Simulation summary

| Formula | Symmetry | Functional | Remark | Result | experiment |
|---|---|---|---|---|---|
| ordered TaZr0.25Ti0.75Si | #12 | DFT-HSE06 | - | DOS within ~0.4 eV of E_F 0.454 states/eV per atom; maximum zone-centre phonon frequency ω_max of the modelled cell 436.4 1/cm; ΔH_mix relative to TaTiSi (I4/mmm) and TaZrSi (I4/mmm) 11.32 meV/atom | - |
| zinc blende aluminum arsenide | #216 | r²SCAN+D4 | - | average high-frequency dielectric constant 8.173; static refractive index n(0) averaged over directions 2.859; birefringence Δn (n_e − n_o) 0.000 | electronic permittivity 8.16 (300 K), refractive index 2.97 (300 K) |
| ordered Sr0.5Ca0.5PdO3 | #38 | DFT-HSE06 | - | V/N 11.6 Å³ per atom | - |
| Hf2S5SeTi | #8 | DFT-r2SCAN | - | directionally averaged hole effective mass (harmonic mean) 0.411 m_e | - |
| Mg2CdHgTe4 | P3m1 | DFT-PBEsol | - | single-crystal elastic constant C13 26.41 GPa; single-crystal elastic constant C33 62.57 GPa; single-crystal elastic constant C44 10.31 GPa; Poisson's ratio ν_H in the Hill approximation 0.356; speed of sound (longitudinal, polycrystalline) 3.207 km s⁻¹; transverse wave speed c_T in a polycrystalline solid 1.517 km s⁻¹ | - |
| Mo5N3W | #156 | DFT-HSE06 | - | formation energy per atom -0.19 eV atom⁻¹ | - |
| CdCl6K2Sr | #225 | optB88-vdW | without LO-TO splitting | highest optical phonon frequency at Γ 297 1/cm | - |
| ordered In0.25Al0.75As | #25 | DFT-PBEsol | - | V/N 24.0 Å³ per atom | - |
| CaMgPd2Zn | #119 | DFT-PBEsol | - | ρλ along the c-axis 13.36 10⁻¹⁶ Ω m² | - |
| BaF6W | #166 | PET-MAD-S 1.6 (machine-learned potential) | - | min. optical phonon freq. at Γ (imag. as negative) -39.79 1/cm | - |
| ordered TiTa0.5Nb0.5C2 | #25 | MACE-MPA-0 (machine-learned potential) | - | V/N 10.7 Å³ per atom | - |
| MgHgSe2 | Pmn21 | SevenNet-l3i5 (machine-learned potential) | without LO-TO splitting | highest optical phonon frequency at Γ 238 1/cm | - |